Calculated properties

formula	symmetry	system	theory	remark	result
SnAgEr	P63mc	holes	HSE06	-	S at carrier concentration 1e+18 cm⁻³ and T = 600 K -20 uV/K; S at carrier concentration 1e+19 cm⁻³ and T = 600 K -20 uV/K; S at carrier concentration 1e+20 cm⁻³ and T = 600 K -19 uV/K; S at carrier concentration 1e+21 cm⁻³ and T = 600 K 10 uV/K
chalcopyrite SnBeP2	-	-	r²SCAN	signs depend on the cell's orientation	d14 coefficient -0.8 pC/N; d36 coefficient -0.4 pC/N
RhPdAgO4	Imma	at 300 K	r²SCAN	-	a-axis lattice thermal conductivity 7.0 W/m·K; b-axis lattice thermal conductivity 6.0 W/m·K; c-axis lattice thermal conductivity 6.6 W/m·K
CaZrS3O12	R3c	-	r²SCAN	-	NLO coefficient d_powder 0.88 pm/V; maximum SHG coefficient d for parallel pump and harmonic polarizations 1.31 pm/V; Miller's ratio 0.275 pm/V
AuAsSe	Pca21	-	r2SCAN and r2SCAN+rVV10	-	ε(0) 18
kesterite SnBeCu2Se4	-	at 600 K	r²SCAN	-	lattice thermal conductivity along the a axis within a single 100 nm grain 1.7 W/m·K; κL along b in a single 100 nm grain 1.7 W/m·K; lattice contribution to the thermal conductivity along c within one grain of size 100 nm 1.6 W/m·K
YOF	P21/c	electrons	HSE06 + SOC	-	S at carrier concentration 1e+18 cm⁻³ and T = 300 K -411 uV/K; S at carrier concentration 1e+19 cm⁻³ and T = 300 K -220 uV/K; S at carrier concentration 1e+20 cm⁻³ and T = 300 K -74 uV/K; S at carrier concentration 1e+21 cm⁻³ and T = 300 K -23 uV/K
CrCu2S4	I-42m	-	r2SCAN+rVV10	without LO-TO splitting	highest optical phonon frequency at Γ 478 cm-1